Calculated properties

We ran LAK on In6GaAs7 (R3m) (remark: doubtful: the gap is so narrow that the bands may be crossed or inverted) and found that its calculated lowest direct band-gap energy E_dir is 0.136 eV.